First-principles data

With HSE06, we obtain for GaZrSe3 (P3m1) a calculated band gap of 0.72 eV.
With r2SCAN, we obtain for CsMnAu₄Ga₃ (P1) a largest atomic moment of 4.23 μB, a magnetisation of 0.00 T, a size of the spin polarisation at Fermi level of 0.0 % and a lead of parallel spins over the best other order of -16 meV per magnetic atom.
With PET-OMat, harmonic (on a structure that the potential relaxed and DFT didn't), we obtain for MnMo2O7 (R-3) a lowest optical phonon at Γ (negative if imaginary) by a learned potential of 52 cm⁻¹, a highest phonon at Γ without the LO shift by a learned potential of 896 cm⁻¹, a lowest phonon among the waves that double the cell (negative if imaginary) by a learned potential of 20 cm⁻¹, a most imaginary phonon (negative, or 0 if there is none) by a learned potential of 0 cm⁻¹, a top of the phonon spectrum by a learned potential of 929 cm⁻¹ and a mean phonon frequency by a learned potential of 346 cm⁻¹.
Calculations on NaLaTiReO6 (P21) with r2SCAN yield a largest atomic moment of 1.21 μB, a magnetisation of 0.00 T and a lead of parallel spins over the best other order of -114 meV per magnetic atom.